{"compound": "pristine (111) facet of Rh", "system": "ordered monolayer of the alkyne C8H6 (R-C≡CH → RCC* + ½ H2, R = phenyl), coverage 3.22 molecules nm⁻², 1 per surface cell", "method": "rev-vdW-DF2", "remark": "this kind of calculation missed its lab check; such tilts were far too large", "tail tilt angle θ from the surface normal [degrees]": 25}